{"compound": "thermal ALD of Co on Co(0001) from Co(iPr-amd)2, then O2, then CH3OH", "system": "doses: 10 Pa for 2 s then 100 Pa for 10 s then 100 Pa for 10 s, with 5 s purges, iPr-amd: N,N'-diisopropylacetamidinate", "method": "a mean-field microkinetic model on r2SCAN+rVV10//rev-vdW-DF2 (worse than guessing on published processes)", "remark": "this model missed its lab check; the precursor already loosens a ligand as it lands; the model has no sink for the precursor's carbon, so any that stays limits growth; the precursor may be bound too weakly, as this method favours another spin; saturation is unsure, as dense layers rebuild the surface; no growth of Co, with solid Co3O4 favoured; that may be false, as this functional puts deposition too far uphill", "net Co loading per cycle at T = 100 °C [atoms/nm²]": 0.00, "net Co loading per cycle at T = 200 °C [atoms/nm²]": 0.00}